Calculated properties

Calculations on TiCaO3 (space group No. 148) with MACE-MPA-0 (machine-learned potential) yield a formation energy of -3.28 eV per atom. Experimentally, TiCaO3 (Pnma) has a formation enthalpy of -1660.6 kJ/mol, or -3.4422 eV/atom (298 K).

With HSE06, we obtain for LiRuO3 (space group No. 47) (keeping the RuAgO3 lattice) a computed band gap of 0.00 eV.